compound  symmetry  system  method  remark  result
gas-phase ion-pair formation e⁻ + SiH2(OSiMe3) → SiH(OSiMe3)⁺ + H⁻ + e⁻  -  -  PBE0-D3(BJ)//ωB97X-D3(BJ)  not checked against measurements  thermochemical reaction threshold ΔE(0 K) 9.72 eV
fcc iridium  Fm-3m  nearest-neighbor V_Ir–Ag_Ir pair, lowest-energy state along the hop path  PBEsol  this method missed its lab check  minimum principal component of the elastic dipole tensor (positive = expansive) -8.8 eV; intermediate principal elastic dipole component (sign convention: positive = expansive) -7.0 eV; maximum eigenvalue of the elastic dipole tensor Pij (positive = expansive) -5.9 eV
In-Ga-Zn oxide (amorphous, 3:1:1 metal atomic ratio)  -  O atom (neighbours In at 2.11 Å (which has 5 O), In at 2.14 Å (4 O), In at 2.18 Å (6 O); 3.23 Å from the defect) at an O vacancy (charge +1; the missing O was bonded to 4 In; nearest metals In at 1.9 Å, In at 2.1 Å, In at 2.3 Å, In at 2.8 Å and Zn at 3.8 Å)  LAK on r2SCAN geometries  a learned potential made the glass; the structure isn't a minimum in HSE06; this form is never the stable one in HSE06  integrated s spin density within the atom's PAW sphere 0.007 electrons; p-electron spin moment of the atom within its PAW sphere 0.083 electrons
Ge-alloyed polar Pca2₁ Hf0.5Zr0.5O2 with Ge on 6.25% of cation sites  -  (111) layer strained biaxially by -2%, random alloy modelled by a single Hf15Zr15Ge2O64 SQS, no domain walls, long axis as 1 and polarization direction as 3, fluorite taken as the nonpolar reference  PBEsol  not checked against measurements  C44 80 GPa; C55 68 GPa; C66 114 GPa
a-InGaO (In:Ga = 1:1)  -  10 O atoms (those within 4 Å of the defect) at an O vacancy holding one H (charge -1; as H on metal; the missing O was bonded to 2 In and 1 Ga; nearest metals Ga at 1.7 Å, In at 2.3 Å, In at 2.4 Å, Ga at 3.1 Å and In at 3.2 Å)  r2SCAN  not checked against measurements; a learned potential made the glass; metals trap two of the electrons, and in HSE06 such forms are almost never as stable as charge +1; without the cell's charged background, about 0.2 eV higher per unit of positive charge  mean initial-state chemical shift in O 1s binding energy with respect to the same sites in the defect-free host -0.06 eV
HfSb2 (hafnium diantimonide)  P4/nmm  DFT-r2SCAN optimised crystal structure  r2SCAN with spin–orbit coupling + Boltzmann transport with a constant mean free path  not checked against measurements  transverse orbital magnetoresistance Δρ/ρ at Bλ = 100 T nm (averaged over three axes) 1.3 %; transverse orbital magnetoresistance Δρ/ρ at Bλ = 1000 T nm (averaged over three axes) 45 %; longitudinal orbital magnetoresistance Δρ/ρ at Bℓ = 100 T nm, averaged over three axes 0.55 %; longitudinal orbital magnetoresistance Δρ/ρ at Bℓ = 1000 T nm, averaged over three axes 9.8 %
SiH2OC(CH3)(CHC(CH3)(O)) surface species on Mo(111)  -  -  rev-vdW-DF2  this method missed its lab check; some starts fell apart, so it may be short-lived  energy of formation from CH4(g), H2O(g), SiH4(g) and H2(g) 0.44 eV
amorphous In-Ga oxide (In:Ga = 3:1)  -  O atom (bonded to 2 In and 1 Ga at 1.83 to 2.11 Å) (the higher in coupling of 2 such), defect-free, quenched sample 2  r2SCAN with semicore states  such values missed their lab check; a learned potential made the glass  NQCC C_Q for ¹⁷O 5.74 MHz
transition state for gas-phase oxidative addition of CH3CH2I to Rh(CH2CHCH2)(CO)2 to give Rh(CH2CHCH2)(C2H5)I(CO)2  -  on the S = 0 spin surface  ωB97X-D3(BJ)  -  imaginary frequency ν‡ (absolute value) 464 1/cm; Hirshfeld group charge Q of the atoms originating from the first reactant 0.03 e
a single F adatom on bare GaN(10-10)  -  -  transition-state theory on rev-vdW-DF2  the same calculation in r2SCAN+rVV10 missed its lab check on barriers; the prefactor is assumed, and may be tenfold off  surface-diffusion hop rate per path, second-lowest-barrier direction, 25 °C 5.3e-24 s⁻¹; surface-diffusion hop rate per path, second-lowest-barrier direction, 100 °C 1.2e-16 s⁻¹; surface-diffusion hop rate per path, second-lowest-barrier direction, 250 °C 3e-08 s⁻¹; surface-diffusion hop rate per path, second-lowest-barrier direction, 400 °C 0.0015 s⁻¹
the reaction SiBr2* → SiBr* + Br* on Si-terminated C49-TiSi2(021) (axes a < c < b)  -  -  optB88-vdW//rev-vdW-DF2  not checked against measurements  energy change of the surface reaction, each species adsorbed on its own -0.70 eV
HfF4 (100) surface  -  reaction Hf(OCH3)2* + 2 F* → Hf vacancy + HfF2(OCH3)2(g) at a top Hf atom (originally bonded to 6 F), surface area of 1.52 nm² per cell  RPBE//r2SCAN+rVV10  not checked against measurements; a state may be metastable  energy to desorb the etch product 1.04 eV
calcium- and titanium-codoped wurtzite GaN, with 16.7% and 16.7% of cation sites occupied, respectively  -  (0001) film, +2% biaxial strain, one Ga32Ca8Ti8N48 SQS  PBEsol  the same calculation in r2SCAN+rVV10 missed its lab check  ordinary component of the high-frequency dielectric tensor, E ⊥ c 6.72; out-of-plane optical dielectric constant (parallel to c) 6.85
gas-phase reaction In(CH2tBu)Cl2 → InCl2 + CH2tBu  -  -  PBE0-D3(BJ)  -  In-L bond length in the reactant (L = leaving ligand, bound through C) 2.145 angstrom; total Wiberg-Mayer bond order to the leaving ligand 0.86; relaxed force constant of the bond that breaks 188 N/m; q_Bader(leaving ligand) in the reactant -0.22 e; electronic dissociation energy to unrelaxed fragments 287 kJ mol⁻¹
gas-phase reaction BCl2(OSiH3) → BCl(OSiH3) + Cl  -  -  ωB97M(2)//PBE0-D3(BJ)  not checked against measurements  bond strength as the dissociation enthalpy at T = 298 K 502.5 kJ mol⁻¹
amorphous SiO2 with 4.1 OH/nm²  -  reaction O-H* + Ru(EtCp)2 → O-Ru(EtCp)* + EtCpH (Ru(EtCp)2 = bis(ethylcyclopentadienyl)ruthenium) at a full inhibitor layer of 1,3-diisopropylimidazol-2-ylidene (bound by IiPr + H* → C9H17N2*; 0.7 per nm²), 1.45 nm² surface unit cell, gas-phase pressure of 10 Pa  transition-state theory on rev-vdW-DF2//r2SCAN+rVV10  not checked against measurements; one patch of a glass that a learned potential made; the slab has a lower form; with estimated vibrations  Arrhenius Ea of the reaction from the adsorbed state at 250 °C 1.69 eV; log10(k/s⁻¹) from the adsorbed state at 250 °C -3.0; log10 kr (reverse reaction, kr in s⁻¹) at 250 °C 6.2; activation energy from the local Arrhenius slope for gaseous product desorption at 250 °C 1.67 eV; log10 k in s⁻¹ for the product desorption step at 250 °C -0.7; log10 of the one-way (forward) rate per site in s⁻¹ at 250 °C, with no reverse reaction -10.2